Within DFT (PBEsol), rhombohedral MgTiN2 (R-3m, rhombohedral) (under 3 GPa pressure) is found to have a mean atomic volume of 10 Å³ per atom.

tetragonal ZrIn2Ga (I4/mmm, tetragonal) (under 1 GPa pressure) was studied in DFT (r2SCAN), where its mean atomic volume equals 20 Å³ per atom.